First-principles data

vdW-DF2 gives NaLi3Au4Br8 (R-3m) (-1.2% biaxial strain in the (0001) plane) a calculated energy band gap of 2.07 eV. r2SCAN meta-GGA gives Ti7Mn2 (C2/m) a V/N of 15.4 Å^3/atom. HSE06 hybrid DFT gives BaCaAg2As2 (P-3m1) (+1.5% uniaxial strain along [11-20]) a calculated minimum vertical band gap of 0.459 eV, an elastic strain energy of 1.699 meV per atom and an axial stress under uniaxial loading (tensile positive) of 1.472 GPa. SevenNet-l3i5 (machine-learned potential) predicts that monoclinic GdNbSe4 (C2/c, monoclinic) has a wavenumber of the lowest-lying optical phonon at the Brillouin zone centre (negative if imaginary) of 52.70 1/cm.